First-principles data

With DFT (PBEsol), we obtain for alpha-AlF3 [R-3c] (on the lattice of GaF3) (remark: doubtful: two programs disagree under PBEsol) a hole effective mass m$_{h}$* harmonically averaged over directions of 3.367 m0. Calculations on Pb2TiSiO6 [P4/mmm] with DFT (PBEsol) yield a hole effective mass m$_{h}$* harmonically averaged over directions of 0.382 m0, a modulus of rigidity (Hill average) of 111.6 GPa, an aggregate Young's modulus Y (VRH) of 281.6 GPa, a Poisson's ratio (Hill) of 0.262 and an aggregate compressional wave velocity V$_{P}$ of 6.301 km s⁻¹. Calculations on Ga$_{2}$AlAs$_{3}$ [P3m1, trigonal] ((0001) in-plane biaxial strain of +2.4%, no out-of-plane cell relaxation) with GLLB-SC yield a hole effective mass m$_{h}$* harmonically averaged over directions of 0.194 m0. With GLLB-SC, we obtain for GaB$_{2}$N$_{2}$P [P3m1, trigonal] (P = 8 GPa) a hole effective mass m$_{h}$* harmonically averaged over directions of 0.374 m0. Calculations on Sc$_{4}$GeTe$_{7}$ [P$\bar{3}$m1, trigonal] with rev-vdW-DF2 yield a hole effective mass m$_{h}$* harmonically averaged over directions of 0.393 m0. With TPSS, we obtain for SnGe2O6 [C2] (-2% biaxial strain in the (010) plane) (remark: doubtful) a hole effective mass m$_{h}$* harmonically averaged over directions of 4.487 m0. Calculations on Na2AlInSi4O12 [C2] (-1.2% biaxial strain in the (001) plane) with DFT (PBE) yield a hole effective mass m$_{h}$* harmonically averaged over directions of 2.405 m0, a ΔE vs. the undeformed cell of 2.369 meV atom⁻¹ and a ⟨σ$_{∥}$⟩ (tension positive) of -2.568 GPa. Calculations on Rb$_{6}$ClBr$_{5}$ [C2/m, monoclinic] (under biaxial strain of -1% in the (100) plane) with DFT (PBEsol) yield a hole effective mass m$_{h}$* harmonically averaged over directions of 1.093 m0, a ΔE vs. the undeformed cell of 0.854 meV atom⁻¹ and a ⟨σ$_{∥}$⟩ (tension positive) of -0.382 GPa. With TPSS, we obtain for Al$_{4}$PAs$_{3}$ [Pmm2, orthorhombic] (remark: doubtful) a hole effective mass m$_{h}$* harmonically averaged over directions of 0.307 m0. With SCAN, we obtain for a two-dimensional structure of Bi$_{2}$Te$_{2}$Se (in-plane strain: +1.6%, biaxial) a hole effective mass m$_{h}$* harmonically averaged over directions of 0.542 m0. With DFT (PBEsol), we obtain for YInGa$_{2}$O$_{6}$ [R3, rhombohedral] (remark: doubtful) a hole effective mass m$_{h}$* harmonically averaged over directions of 1.865 m0. With PBE+D3(BJ), we obtain for InGa5N6 [Cm] a hole effective mass m$_{h}$* harmonically averaged over directions of 0.389 m0. Calculations on HfZrS$_{4}$ [Pc, monoclinic] with DFT (PBE) yield a hole effective mass m$_{h}$* harmonically averaged over directions of 0.477 m0. With DFT (PBEsol), we obtain for PbZnS$_{2}$ [P$\bar{6}$m2, hexagonal] a hole effective mass m$_{h}$* harmonically averaged over directions of 1.311 m0. With GFN1-xTB (tight binding), we obtain for SnSi$_{4}$C$_{5}$ [R3m, rhombohedral] (under biaxial strain of -1.5% in the (10$\bar{1}$0) plane) a hole effective mass m$_{h}$* harmonically averaged over directions of 1.195 m0, a ΔE vs. the undeformed cell of 7.243 meV atom⁻¹ and a ⟨σ$_{∥}$⟩ (tension positive) of -6.776 GPa. Calculations on Cd$_{5}$Hg$_{2}$SeTe$_{6}$ [Imm2, orthorhombic] with DFT (r2SCAN) yield a hole effective mass m$_{h}$* harmonically averaged over directions of 0.141 m0. With GLLB-SC, we obtain for Y$_{3}$GaO$_{6}$ [Cmc2$_{1}$, orthorhombic] (uniaxially strained by +1% along [001]) (remark: doubtful) a hole effective mass m$_{h}$* harmonically averaged over directions of 2.367 m0. With r2SCAN+D4, we obtain for Al3As2Sb [Cm] a hole effective mass m$_{h}$* harmonically averaged over directions of 0.253 m0. Calculations on Sr2ZrO4 [Pbam] (-1% biaxial strain in the (010) plane) with DFT (PBE) (remark: doubtful) yield a hole effective mass m$_{h}$* harmonically averaged over directions of 1.429 m0. Calculations on GeZrO$_{4}$ [R$\bar{3}$m, rhombohedral] with DFT (r2SCAN) yield a hole effective mass m$_{h}$* harmonically averaged over directions of 0.951 m0. With DFT (r2SCAN), we obtain for AgLaNCl [R3m] a hole effective mass m$_{h}$* harmonically averaged over directions of 1.242 m0. With DFT (LDA), we obtain for KAlMo2O8 [P-3m1] (-2.4% biaxial strain in the (0001) plane) (remark: doubtful) a hole effective mass m$_{h}$* harmonically averaged over directions of 2.393 m0. With DFT (LDA), we obtain for Mo$_{2}$SeS$_{3}$ [P3m1, trigonal] ((0001) in-plane biaxial strain of +1.6%, no out-of-plane cell relaxation) a hole effective mass m$_{h}$* harmonically averaged over directions of 0.756 m0. Calculations on BaSrTi2O6 [P4/mmm] (+1.5% biaxial strain in the (001) plane) with DFT (PBEsol) (remark: doubtful) yield a hole effective mass m$_{h}$* harmonically averaged over directions of 1.143 m0. Calculations on Na2GeO3 [Cmc21] (at 10 GPa) with DFT (LDA) yield a hole effective mass m$_{h}$* harmonically averaged over directions of 2.649 m0. With PBE+D3(BJ), we obtain for SbBN$_{2}$ [R3, rhombohedral] (remark: doubtful) a hole effective mass m$_{h}$* harmonically averaged over directions of 3.490 m0. With GLLB-SC, we obtain for MgCd$_{4}$ZnS$_{6}$ [P3m1, trigonal] a hole effective mass m$_{h}$* harmonically averaged over directions of 0.572 m0. Calculations on In$_{3}$GaSe$_{3}$S [P3m1, trigonal] (P = 8 GPa) with PBEsol+D3 yield a hole effective mass m$_{h}$* harmonically averaged over directions of 0.322 m0. Calculations on cadmium metasilicate [R32, rhombohedral] with WC (remark: doubtful) yield a hole effective mass m$_{h}$* harmonically averaged over directions of 1.305 m0. Calculations on CdSnO$_{2}$ [P4/nmm, tetragonal] with rev-vdW-DF2 yield a hole effective mass m$_{h}$* harmonically averaged over directions of 0.759 m0. With DFT (r2SCAN), we obtain for Ti3ZrO8 [P-4m2] (on the lattice of Hf3ZrO8) a hole effective mass m$_{h}$* harmonically averaged over directions of 1.477 m0. With DFT (PBE), we obtain for Hf3ZrO8 [Pmm2] (+1.6% biaxial strain in the (100) plane) (remark: doubtful) a hole effective mass m$_{h}$* harmonically averaged over directions of 1.206 m0.